Calculated properties

At the r²SCAN level, a V_O (q = 0) center in WTeO6 (R-3, rhombohedral) shows a change in net spin moment caused by a single vacancy of 0.00 μ_B.
According to r2SCAN+rVV10, a V_Ag (q = 0) center in AgZnInTe3 (silver zinc indium telluride) (Cm, monoclinic) has a change in net spin moment caused by a single vacancy of 0.00 μ_B.
According to r²SCAN, a V_Ga (q = 0) center in Rh2HfGa intermetallic (I4/mmm, tetragonal) has a change in net spin moment caused by a single vacancy of 0.00 μ_B.
At the r²SCAN level, a V_Ga (q = 0) center in W2GaB2 (tungsten gallium boride) (Pmmn, orthorhombic) shows a change in net spin moment caused by a single vacancy of 0.00 μ_B.
At the r²SCAN level, a V_O (q = 0) center in BaPbSi3O9 (P-6c2, hexagonal) shows a change in net spin moment caused by a single vacancy of 0.00 μ_B.
According to r²SCAN, a V_O (q = 0) center in ZrTeO5 (P21/c, monoclinic) has a change in net spin moment caused by a single vacancy of 0.00 μ_B.
At the r²SCAN level, a V_O (q = 0) center in Ag2Pt2O7 (silver platinum oxide) (Fd-3m, cubic) shows a change in net spin moment caused by a single vacancy of 2.27 μ_B.
At the r²SCAN level, a V_Nb (q = 0) center in Nb3Sn intermetallic (P4/mmm, tetragonal) shows a change in net spin moment caused by a single vacancy of 0.00 μ_B.
According to r²SCAN, a V_N (q = 0) center in ErHfN2 (erbium hafnium nitride) (I41/amd, tetragonal) (remark: 4f moments left out) has a change in net spin moment caused by a single vacancy of 0.00 μ_B.
At the r2SCAN0 level, a V_O (q = 0) center in NbO(AsO4) (P4/n, tetragonal) shows a change in net spin moment caused by a single vacancy of 0.00 μ_B.
At the r²SCAN level, a V_Cu (q = 0) center in Rb6Cu3MnTa2Se4S8 (Fddd, orthorhombic) shows a change in net spin moment caused by a single vacancy of -0.89 μ_B.
According to r2SCAN+rVV10, a V_Ge (q = 0) center in Ag2CdGeSe4 (P-42m, tetragonal) has a change in net spin moment caused by a single vacancy of 0.00 μ_B.